| Crystal | System | Functional | Remark | Result |
|---|---|---|---|---|
| substitutional F on the O site in amorphous In-Zn-O (In:Zn = 1:5) | - | DD-PBE0 | a learned potential made the glass; not checked against measurements; the sites that gave a value needn't be typical | standard deviation across sites of the reaction energy ΔE for V_O (q = 0) + ½F<sub>2</sub> → filled vacancy (q = +1) at E<sub>F</sub> = E<sub>CBM</sub> 0.15 eV; standard deviation across sites of the reaction energy ΔE for V_O (q = +2) + ½F<sub>2</sub> → filled vacancy (q = +1) at E<sub>F</sub> = E<sub>CBM</sub> 0.39 eV |
| SiO<sub>2</sub> (amorphous, surface OH: 4.1 nm⁻²) | band of the umbrella of CH3 bonded to Si (2 modes per cell) at the reacting site after the step O-H* + SiMe3Cl → O-SiMe2Cl* + CH4, 1.5 nm² surface cell | rev-vdW-DF2 | such values missed their lab check in r2SCAN+rVV10; one small patch, and a learned potential made the glass; the product may have lower forms | intensity-weighted mean harmonic frequency 1249 cm^-1 |
| gas-phase ligand-exchange reaction NbF<sub>5</sub> + SiH<sub>2</sub>Cl<sub>2</sub> → NbHF<sub>4</sub> + SiHCl<sub>2</sub>F | - | CCSD(T)//ωB97X-D3(BJ) | not checked against measurements; its basis overbinds saddles with such heavy atoms, so the barrier is probably too low | enthalpic barrier at 298 K from infinitely separated reactants along the singlet reaction path 60.4 kJ/mol |
| (0001)-oriented α-Al<sub>2</sub>O<sub>3</sub> with a hydroxylated surface (15.3 bridging OH sites/nm²) | band of the Mo-F stretch of F bonded to Mo (one mode per cell) at the reacting site after the step O-MoF5* + H2O → O-MoF4(OH)* + HF (earlier: MoF6 binds at O-H and loses F as HF), 1.4 nm² surface cell | rev-vdW-DF2 | such values missed their lab check in r2SCAN+rVV10; the product may have lower forms | harm. freq. 667 cm^-1 |